When the reaction HfI4 → HfI3* + I* at a full inhibitor layer of trimethoxy(propyl)silane (bound by Si(nPr)(OMe)3 → SiC6H15O3* + ½ H2; 1.9 per nm²), less one molecule per cell, on clean (0001) facet of Ru (1.57 nm² of surface per supercell) is calculated with r2SCAN+rVV10 (remark: an unconfirmed saddle), the reacting Hf-I distance at the transition state is 3.26 Å and the reacting I-Ru distance at the transition state is 2.92 Å.